First-principles data

| formula | symmetry | method | result |
|---|---|---|---|
| Cs8O3Cl2 | C2/m | r²SCAN+rVV10 | nearest-neighbour Cs–O distance 2.78 Å; nearest-neighbour Cs–Cl distance 3.44 Å |
| tetragonal Y3ZnGa12 | P4/mmm | DFT (r2SCAN) | Ga–Ga nearest-neighbor distance 2.79 Å; nearest-neighbour Zn–Ga distance 2.79 Å; nearest-neighbour Y–Ga distance 2.98 Å |
| La4Sb2PS | P2/m | r²SCAN+rVV10 | nearest-neighbour La–P distance 3.03 Å; nearest-neighbour La–S distance 3.06 Å; nearest-neighbour La–Sb distance 3.19 Å |
| orthorhombic AlZr6N4 | Cmcm | DFT (r2SCAN) | nearest-neighbour Zr–N distance 2.23 Å; nearest-neighbour Al–Zr distance 2.73 Å |
| orthorhombic Ba3Ga2Si3 | Cmcm | DFT (r2SCAN) | Si–Si nearest-neighbor distance 2.35 Å; nearest-neighbour Ga–Si distance 2.51 Å; nearest-neighbour Ba–Si distance 3.34 Å |
| Sc2Ru5GeSi2 | P4/mbm | DFT (r2SCAN) | nearest-neighbour Ru–Si distance 2.34 Å; nearest-neighbour Ru–Ge distance 2.60 Å; nearest-neighbour Sc–Si distance 2.73 Å |
| monoclinic C2H6N6 | P2_1/c | r²SCAN+rVV10 | nearest-neighbour H–N distance 1.02 Å; nearest-neighbour C–H distance 1.09 Å; N–N nearest-neighbor distance 1.28 Å; nearest-neighbour C–N distance 1.34 Å |
| tetragonal MnRhAsO | P4/nmm | r²SCAN+rVV10 | nearest-neighbour Mn–O distance 2.02 Å; nearest-neighbour Rh–As distance 2.40 Å |